We ran DFT-PBE on a boron substitutional on silicon (B_{Si}) (site 1 of 2) in HfZrSi2O8 in #82 (1 in 4) and found that its lattice parameter along the a axis is 4.707 Å, its cell length c is 10.56 Å, its mean dopant-site bond length (CN = 4) is 1.524 Å and its relative change in volume per atom is -2.264 %.